| Compound | Space group | Functional | Result |
|---|---|---|---|
| Ac3Cu2AmO8 | P4mm | r²SCAN | magnetic moment per atom 0.38 μB/atom |
| Li₂Ba₂UO₆ | R3̄m, no. 166 | r²SCAN + SOC | valence-band spin splitting 0.00 meV; valence-band linear Rashba/Dresselhaus spin-splitting coefficient 0.00 eV Å; conduction-band spin splitting 0.00 meV; spin-splitting coefficient α for conduction electrons 0.00 eV Å |
| Y₂Sc₃Pd₄Si₆ | Immm, no. 71 | r²SCAN | unscreened Drude ħω_p 2.22 eV; minimum principal-axis bare plasma energy ħω_p,min 1.55 eV; lowest-energy plasmon 16.23 eV; absorptance averaged over the solar spectrum in the opaque limit 51 %; visible transmittance T_vis at a film thickness of 10 nm 25 %; width of the hyperbolic region 0.00 eV |
| Ni₂VGa | P4/mmm, no. 123 | r²SCAN | average Bader charge of Ni -0.62 e; average Bader charge of V 0.97 e; average Bader charge of Ga 0.28 e |